Calculated properties

Within LDA, a bilayer of MoSiGeN4 (N-Si-N-Mo-N-Ge-N from the bottom) on MoSi2N4 sliding from AbBcBbA BcCaCcB to AbBcBbA CaAbAaC stacking (sites lettered from the bottom, anions in capitals, strained to a common lattice) (remark: not checked against measurements) is found to have a unit-cell parameter of 2.902 Å, a change in electrostatic potential difference across the slab (vacuum above minus vacuum below) of -300.1 mV, a switchable vertical polarization in 2D (half the absolute difference in areal dipole density between the two states) of 1.328 pC/m, a sliding barrier (out of AbBcBbA BcCaCcB stacking) of 10.60 meV per unit cell, a sliding barrier per area (out of AbBcBbA BcCaCcB stacking) of 1.453 meV/Å² and a sliding barrier (out of AbBcBbA CaAbAaC stacking) of 10.58 meV per unit cell.
Within optB86b-vdW, 4-layer GaS in the AbbA-BccB-AbbA-BaaB stacking order (stacking written from the bottom layer up, anion sites capitalized) (remark: not checked against measurements) is found to have an a (fixed at the monolayer value) of 3.592 Å, an electrostatic potential difference (vacuum above minus vacuum below) of 0.8 mV and a vertical electric polarisation P_2D (upwards taken as positive) of 0.007 pC/m.